Computed values

Calculations on Ni6Ag2Co3CuSn4 (space group Cm) with r2SCAN (remark: doubtful) yield an energy relative to the composition-weighted average of Ni$_3$AgCu$_2$Sn$_2$ and Ni$_3$AgCo$_2$Sn$_2$ in their Pm forms of 10.65 meV atom⁻¹. Calculations on Ni3AgCoCuSn2 (space group Pm) with HSE06 (remark: doubtful: it includes the strain energy of another functional's geometry) yield an energy relative to the composition-weighted average of Ni$_3$AgCu$_2$Sn$_2$ and Ni$_3$AgCo$_2$Sn$_2$ in their Pm forms of 13.27 meV atom⁻¹. Calculations on Ni6Ag2CoCu3Sn4 (space group Cm) with HSE06 (remark: doubtful: it includes the strain energy of another functional's geometry) yield an energy relative to the composition-weighted average of Ni$_3$AgCu$_2$Sn$_2$ and Ni$_3$AgCo$_2$Sn$_2$ in their Pm forms of 5.593 meV atom⁻¹.